Computed values

In3Ga2Al3PN7 (space group Cm); vdW-DF; E_f -0.61 eV per atom
CuAl5 (100) (space group Cmmm), 5.9 Å film; DFT (LDA) (remark: doubtful: it includes the strain energy of another functional's geometry); surface energy 1.30 J/m²
HfTiSe4 (space group P-3m1), Cl_Se defect (next to 3 Hf), 6.25% Cl; r2SCAN+D3(BJ); a 3.631 Å; cell length c 12.22 Å; average bond length at the dopant site (3 nearest neighbors) 2.632 Å; change in average atomic volume -1.028 %
L11 NiCu; DFT-PBE; volume per atom 11.3 Å3/atom
PtPdTe2Se2 (space group Pm); PBE+D3(BJ); a 4.874 Å; b 3.912 Å; cell length c 6.778 Å; density 9.181 g/cm3; avg. NN distance r_NN 2.600 Å; lattice parameter β (conventional cell) 90.12 deg
Ti2NbN3 (space group Pmmm), C substituting for N (site 3 of 4), 8.33% C; DFT (LDA); average DOS within approximately ±0.4 eV of the Fermi level 0.433 states/eV per atom
W3Mo (010) (space group Immm), 4.5 Å film; DFT-PBE (remark: doubtful: it includes the strain energy of another functional's geometry); surface energy 3.18 J/m²
Mg5Se2Te3 (100) (space group C2/m), 9.2 Å film; DFT-PBE; surface energy 0.28 J/m²
BaSrMn2O6 (space group P-6m2); MACE-MPA-0 (machine-learned potential) (remark: not the ground state); highest zone-center phonon frequency of the computed cell 650.0 cm⁻¹
B20 CoSi (space group P213); DFT-PBEsol; a 4.385 Å; density 6.854 g/cm3; avg. NN distance r_NN 2.297 Å; shortest interatomic distance 2.297 Å; vs lab value: a = 4.447 Å (FeSi type (B20), X-ray diffraction), density 6.571 g/cm³ (FeSi type, X-ray)
CoNiB2 (space group Amm2); DFT-PBE; average DOS within approximately ±0.2 eV of the Fermi level 0.516 states/eV per atom; ⟨v_F⟩ 3.358 10⁵ m/s
GeSiO4 (010) (space group Cc), 4.4 Å film; HSE06@PBE; ionization potential (IP) 9.69 eV
cubic K2PtBr6 (111), 17.3 Å film; DFT-PBE; surface energy 0.06 J/m²
3R-AgInO2, H_i× defect, 28-atom cell; DFT-PBE; maximum host-atom displacement 0.644 Å
TiTaC2 (space group P4/mmm); DFT-PBEsol; E_f -0.85 eV per atom
TaNbW2C4 (space group P3m1); DFT-PBEsol; a 3.082 Å; cell length c 10.49 Å